formula  symmetry  case  method  remark  result
GaIn4P2Sb3  P1  V_In^× center (site 2 of 4), calculated in a cell of 30 atoms  r²SCAN  -  mean radial shift ⟨Δr⟩ of the defect's first neighbours (negative if inward) -0.216 angstrom; greatest distance moved by any host atom 0.497 angstrom
ordered Cd0.6Zn0.4Te  I-4m2  Zn_Te^× center (site 3 of 3), calculated in a cell of 30 atoms  r²SCAN  -  mean radial shift ⟨Δr⟩ of the defect's first neighbours (negative if inward) -0.184 angstrom; greatest distance moved by any host atom 0.843 angstrom
YCo3Ga2  P6/mmm  neutral Y vacancy (18-fold site), 36-atom cell  PBEsol  -  mean radial shift ⟨Δr⟩ of the defect's first neighbours (negative if inward) -0.034 angstrom; greatest distance moved by any host atom 0.185 angstrom
Li2SO4  Cmcm  Li_S^× center, calculated in a cell of 42 atoms  r²SCAN  -  mean radial shift ⟨Δr⟩ of the defect's first neighbours (negative if inward) -0.089 angstrom; greatest distance moved by any host atom 1.105 angstrom
Nb2AlLuO8  P1  V_Nb^× center (5-fold site), calculated in a cell of 36 atoms  HSE06  -  mean radial shift ⟨Δr⟩ of the defect's first neighbours (negative if inward) 0.205 angstrom; greatest distance moved by any host atom 0.572 angstrom
ZrHf2Ca3As6  C2/m  V_Ca^× center (site 1 of 2), calculated in a cell of 36 atoms  r²SCAN  -  mean radial shift ⟨Δr⟩ of the defect's first neighbours (negative if inward) -0.015 angstrom; greatest distance moved by any host atom 0.068 angstrom
Ni3Ca2P4  P-4m2  V_Ca^× center, calculated in a cell of 36 atoms  r²SCAN  -  mean radial shift ⟨Δr⟩ of the defect's first neighbours (negative if inward) -0.028 angstrom; greatest distance moved by any host atom 0.049 angstrom
Mg3Pd4In2  P-3m1  neutral In vacancy, 36-atom cell  r²SCAN  -  mean radial shift ⟨Δr⟩ of the defect's first neighbours (negative if inward) -0.047 angstrom; greatest distance moved by any host atom 0.401 angstrom
Ta2W2S3Se5  P3m1  neutral Se-on-S antisite (site 2 of 3), 36-atom cell  r2SCAN+rVV10  -  mean radial shift ⟨Δr⟩ of the defect's first neighbours (negative if inward) 0.048 angstrom; greatest distance moved by any host atom 0.050 angstrom
SnCu2Au2  P4/mbm  V_Cu^× center, calculated in a cell of 30 atoms  r²SCAN  -  mean radial shift ⟨Δr⟩ of the defect's first neighbours (negative if inward) -0.130 angstrom; greatest distance moved by any host atom 0.209 angstrom
Sb4Te2Se  C2/m  V_Te^× center (site 1 of 2), calculated in a cell of 42 atoms  r2SCAN+D3(BJ)  -  mean radial shift ⟨Δr⟩ of the defect's first neighbours (negative if inward) -0.162 angstrom; greatest distance moved by any host atom 0.299 angstrom
ScSr2SbO6  I4/m  Sb_Sr^× center, calculated in a cell of 30 atoms  r²SCAN  -  mean radial shift ⟨Δr⟩ of the defect's first neighbours (negative if inward) 0.042 angstrom; greatest distance moved by any host atom 0.328 angstrom
InPd6La  P4/mmm  V_La^× center, calculated in a cell of 32 atoms  r²SCAN  -  mean radial shift ⟨Δr⟩ of the defect's first neighbours (negative if inward) -0.089 angstrom; greatest distance moved by any host atom 0.179 angstrom
InGa2AlAs4  Pmm2  neutral Al-on-In antisite, 32-atom cell  r²SCAN  -  mean radial shift ⟨Δr⟩ of the defect's first neighbours (negative if inward) -0.136 angstrom; greatest distance moved by any host atom 0.143 angstrom
LiK2As  Cmcm  As_Li^× center, calculated in a cell of 32 atoms  r²SCAN  -  mean radial shift ⟨Δr⟩ of the defect's first neighbours (negative if inward) -0.027 angstrom; greatest distance moved by any host atom 0.346 angstrom
Al3PtY4  Pmm2  V_Y^× center (next to 6 Al and 1 Pt), calculated in a cell of 32 atoms  r²SCAN  -  mean radial shift ⟨Δr⟩ of the defect's first neighbours (negative if inward) -0.119 angstrom; greatest distance moved by any host atom 0.353 angstrom
ZrBaSiO5  C2/c  V_Zr^× center, calculated in a cell of 32 atoms  r²SCAN  -  mean radial shift ⟨Δr⟩ of the defect's first neighbours (negative if inward) 0.035 angstrom; greatest distance moved by any host atom 0.805 angstrom
Zn6CuV  P4/mmm  neutral antisite vanadium on the zinc sublattice (next to 2 Cu, 2 V and 8 Zn), calculated in a cell of 32 atoms  r²SCAN  -  mean radial shift ⟨Δr⟩ of the defect's first neighbours (negative if inward) -0.020 angstrom; greatest distance moved by any host atom 0.082 angstrom
InNH5OF4  P-1  V_F^× center (site 4 of 4), calculated in a cell of 24 atoms  HSE06  doubtful: the result may have an error that comes from the set-up or the analysis  mean radial shift ⟨Δr⟩ of the defect's first neighbours (negative if inward) 0.183 angstrom
Pb3CdSn2Te6  Pm  neutral Sn vacancy (site 2 of 2), 24-atom cell  PBEsol  -  mean radial shift ⟨Δr⟩ of the defect's first neighbours (negative if inward) 0.083 angstrom; greatest distance moved by any host atom 0.200 angstrom
Ru3VSi2  P4/mmm  Vac_Ru^× center (14-fold site), calculated in a cell of 24 atoms  r²SCAN  doubtful: the result may have an error that comes from the set-up or the analysis  mean radial shift ⟨Δr⟩ of the defect's first neighbours (negative if inward) -0.054 angstrom
BiZn2Y5  I4/mcm  V_Y^× center (12-fold site), calculated in a cell of 32 atoms  r²SCAN  -  mean radial shift ⟨Δr⟩ of the defect's first neighbours (negative if inward) -0.042 angstrom; greatest distance moved by any host atom 0.298 angstrom
GaCo2Fe  P4/mmm  Ga_Co^× center, calculated in a cell of 32 atoms  PBEsol  -  mean radial shift ⟨Δr⟩ of the defect's first neighbours (negative if inward) 0.059 angstrom; greatest distance moved by any host atom 0.102 angstrom
ordered Ag7Sn0.5Ge0.5  Amm2  V_Ag^× center (site 3 of 7), calculated in a cell of 32 atoms  r²SCAN  -  mean radial shift ⟨Δr⟩ of the defect's first neighbours (negative if inward) -0.027 angstrom; greatest distance moved by any host atom 0.086 angstrom
Rb2MgMnF6  Fm-3m  neutral F vacancy, 40-atom cell  r²SCAN  -  mean radial shift ⟨Δr⟩ of the defect's first neighbours (negative if inward) -0.027 angstrom; greatest distance moved by any host atom 0.099 angstrom
Ga4PtIr3Sr2  P-4m2  Pt_Ga^× center (site 1 of 3), calculated in a cell of 30 atoms  r²SCAN  -  mean radial shift ⟨Δr⟩ of the defect's first neighbours (negative if inward) 0.088 angstrom; greatest distance moved by any host atom 0.089 angstrom
Ga4In3P4As3  R3m  In_As^× center (next to 1 Ga and 3 In), calculated in a cell of 42 atoms  r²SCAN  -  mean radial shift ⟨Δr⟩ of the defect's first neighbours (negative if inward) 0.111 angstrom; greatest distance moved by any host atom 0.264 angstrom
AuZrGe2  C2/m  Au_Ge^× center (next to 4 Au and 4 Zr), calculated in a cell of 32 atoms  r²SCAN  -  mean radial shift ⟨Δr⟩ of the defect's first neighbours (negative if inward) 0.023 angstrom; greatest distance moved by any host atom 0.153 angstrom
Ga2Rh3La  P6/mmm  V_La^× center, calculated in a cell of 36 atoms  r²SCAN  -  mean radial shift ⟨Δr⟩ of the defect's first neighbours (negative if inward) -0.076 angstrom; greatest distance moved by any host atom 0.950 angstrom
In6P2AsSb3  Pmm2  V_Sb^× center (site 3 of 3), calculated in a cell of 24 atoms  r²SCAN  -  mean radial shift ⟨Δr⟩ of the defect's first neighbours (negative if inward) -0.226 angstrom; greatest distance moved by any host atom 1.205 angstrom
MoWTa2S8  P3m1  Mo_Ta^× center (site 1 of 2), calculated in a cell of 48 atoms  r2SCAN+D3(BJ)  -  mean radial shift ⟨Δr⟩ of the defect's first neighbours (negative if inward) -0.025 angstrom; greatest distance moved by any host atom 0.031 angstrom
IrTiSi  P31m  V_Si^× center (next to 6 Ir and 3 Ti), calculated in a cell of 27 atoms  r²SCAN  -  mean radial shift ⟨Δr⟩ of the defect's first neighbours (negative if inward) -0.118 angstrom; greatest distance moved by any host atom 0.354 angstrom